Calculated properties

Within MS-PBEl, FeSrCaBaO₆ in I-4, #82 is found to have an electronic DOS in a window of about ±0.4 eV centered on the Fermi energy of 0.388 states/eV per atom, a spin polarisation near the Fermi level of -75.24 % and a largest local magnetic moment (spin contribution) of 2.310 μ_B. Within HSEsol, germanium-site arsenic (As_Ge) in Rh₃BaGe₂ in P6/mmm, #191 (sublattice concentration 1/12) is found to have an electronic DOS in a window of about ±0.4 eV centered on the Fermi energy of 0.249 states/eV per atom. Within HSE06, neutral antisite germanium on the ruthenium sublattice (Ge_Ru) in Ru₂LaMgGe₂ in P4mm, #99 (supercell size: 24 atoms) is found to have an electronic DOS in a window of about ±0.4 eV centered on the Fermi energy of 0.346 states/eV per atom. Within HSE06, ZrNb5Ir2 in P-4m2 is found to have an electronic DOS in a window of about ±0.4 eV centered on the Fermi energy of 0.408 states/eV per atom.